Simulation summary

HISS predicts that the N-vacancy pair (N_O–V_In) in bixbyite indium oxide (on the In site with 6 O neighbours at a mean 2.19 Å, net spin 1 μB at charge +3 and 0 μB at charge +2) (remark: it has rearranged away from the named sites; one charge is never the lowest (negative U); the same atoms are lower as another defect; such values missed their lab check) has a PL band width W(0 K) for electron capture by the +3 state of 0.50 eV.

GGA-PBEsol predicts that S diffusion along the coincidence interface of Ir(111) with bcc Ta(110) (matched at 6:5 surface cells, rotated by 19.5°, Ta strained by 0.8% and -1.3%) (remark: the same calculation in r2SCAN missed its lab check; an idealized interface; metastable, as the host can rebuild around the defect; the defect probably lies lower away from the interface) has a S interstitial/interstitialcy migration energy, [-101] direction of 0.57 eV and a S interstitial/interstitialcy migration energy, [1-21] direction of 0.57 eV.

r²SCAN gives the N-P pair (N_C–P_C) in 4H-silicon carbide (in its lowest form at each charge) (remark: the pair may not be bound; its two charges lie on unlike sites or axes; not checked against measurements) an E(1+/2+) - E_VBM of 2.11 eV, a pressure coefficient of ε(+2/+1) − EV of 3 meV/GPa and a pressure coefficient of the energy separation from the (+2/+1) level up to the CBM of -1 meV/GPa.

r2SCAN+rVV10 + transition-state theory with a kT/h prefactor gives a normal Si-O bond close to the 4H-SiC(0001)/Al2O3 interface (0.0 Å into the amorphous Al2O3 from interface 1, the Si face, (0001), of 4H-SiC against Al2O3, total charge 0, reaction: Si-O + H2 → Si-H + H-O) (remark: one path at one site in one model; not checked against measurements) a base-10 logarithm of the zero-point-corrected forward rate in s⁻¹ at 125 °C of -17.8, a base-10 logarithm of the zero-point-corrected forward rate in s⁻¹ at 400 °C of -5.0, a log10 of the ZPE-corrected reverse rate constant in s⁻¹ at 125 °C of -0.4 and a log10 of the ZPE-corrected reverse rate constant in s⁻¹ at 400 °C of 5.3.

RPBE on rescaled r2SCAN geometries predicts that a free-standing 1.3 nm thick (110) film of Al3Sc in Pm-3m (9 atomic layers, both faces Al-terminated, with 4.2 N atoms/nm² adsorbed in an ordered layer on the top face) (remark: this method missed its lab check on elements' work functions) has a mean work function φ (upper and lower surfaces) of 4.07 eV.

ωB97X-D3(BJ) predicts that the gas-phase addition reaction of MoOCl3 with Si2H6 giving Mo(SiH3O)(SiH3)Cl3 has a length of the broken Si–Si bond at the product geometry of 5.32 Å, a MBO of the cleaved Si–Si bond in the product of 0.00, a newly formed Mo–Si bond distance in the product of 2.53 Å, a Mo–Si Mayer bond order in the product (new bond) of 0.92, a newly formed Si–O bond distance in the product of 1.68 Å and a Si–O Mayer bond order in the product (new bond) of 0.92.

HISS gives a Fe interstitial in m-hafnium oxide (net spin 3 μB at charge +1 and 2 μB at charge 0) (remark: such values missed their lab check) a vertical optical transition energy for electron ionization at q = 0 of 2.35 eV.

harmonic transition-state theory on optB88-vdW//rev-vdW-DF2 gives Ir(cyclo[C(CH2)CHCHCHCH])* → Ir* + cyclo[C(CH2)CHCHCHCH]* on Ir(211) with 3.7 O/nm² preadsorbed (1.09 nm² cell) (remark: the same calculation in rev-vdW-DF2 missed its lab check on clean surfaces' barriers; the barrier may be far too high, as the path may not begin at the reactant's lowest pose; the layer rearranges into a higher form than its reference, and a lower one may exist; DFT didn't follow the whole path) a log10 of the rate constant of the forward reaction in s⁻¹ at 200 °C of -6.4, a log10 of the rate constant of the forward reaction in s⁻¹ at 300 °C of -3.1, a log10 of the rate constant of the forward reaction in s⁻¹ at 400 °C of -0.8 and a base-10 logarithm of the per-site reverse rate constant in s⁻¹ at 300 °C and unit coverages of 1.5.

HSE06 on r2SCAN geometries gives a Ga atom (bonded to 4 O; 2.79 Å from the defect) at interstitial H (charge -1; as a hydroxyl; nearest metals Ga at 2.4 Å, Ga at 2.8 Å, Zn at 2.8 Å, In at 2.9 Å and In at 3.1 Å) in amorphous InGaZnO_x (In/Ga/Zn molar ratio 2/3/1) (remark: such values missed their lab check; a learned potential made the glass; it may ionize in a larger cell; metals trap two of the electrons, and in HSE06 such forms are almost never as stable as charge +1; includes a lasting rearrangement of the glass; the sign means little, as η is near 1) a NQCC C_Q for Ga-71 of 17.3 MHz.

LAK on r2SCAN geometries gives a Zn atom (bonded to 4 O; 2.58 Å from the defect) at an O vacancy (charge +2; the missing O was bonded to 4 Zn; nearest metals Zn at 2.5 Å, Zn at 2.6 Å, Zn at 2.6 Å, Zn at 2.9 Å and Zn at 3.0 Å) in amorphous InGaZnO_x (In/Ga/Zn molar ratio 5/1/6) (remark: such values missed their lab check; a learned potential made the glass) a ⁶⁷Zn quadrupole coupling C_Q (eQV_zz/h) of 34.4 MHz.

r2SCAN with semicore states predicts that an O atom (bonded to 2 Ga and 1 Zn at 1.80 to 2.01 Å) in amorphous Ga-Zn oxide (Ga:Zn = 2:1) (defect-free, quenched sample 3) (remark: such values missed their lab check; a learned potential made the glass) has a ¹⁷O quadrupolar coupling constant C_Q of 4.60 MHz.

r²SCAN gives nitrogen vacancy near the Al2SiO5/GaN(0001) interface (6.1 Å into the GaN from interface 2, the N face, (000-1), of GaN against Al2SiO5, at a site bonded to 4 Ga, Fermi level at the VBM of GaN, against N2 molecules) (remark: one site in one model; not converged with the cell's size; an unsure charge correction; not checked against measurements) a formation energy (q = +3) of 0.92 eV.